DFT results

Formula; Space group; Theory; Remark; Magnetic moment [μB per atom]
BaZnPtTe₃; Pnma, no. 62; r²SCAN; -; 0.0
TaAs2; P21/c; r²SCAN; -; 0.0
ZrTi₂N₃; Immm, no. 71; r²SCAN; -; 0.0
RbHgO; I4/mmm; r²SCAN; -; 0.0
Li₆Ni₂MnSc₂VMo₄O₁₆; P222, no. 16; HSE06; the magnetic order is undecided; 0.1
Mn2GeTaSe6; P312; r²SCAN+rVV10; the magnetic order is undecided; 0.1
KCu2H3S2O10; C2/m; r²SCAN; -; 0.0
MnBe₃; P4̄m2, no. 115; r²SCAN; -; 0.0
CuAl₃As₂Se₂; P4̄m2, no. 115; r²SCAN; -; 0.0
NiFeHfO₅; Pbca, no. 61; r²SCAN+U; -; 0.0
LiTlCd₂FeS₄; P3m1, no. 156; r²SCAN; -; 0.0
Be₂(BO₃)(NO₃); Ama2, no. 40; r²SCAN+rVV10; -; 0.0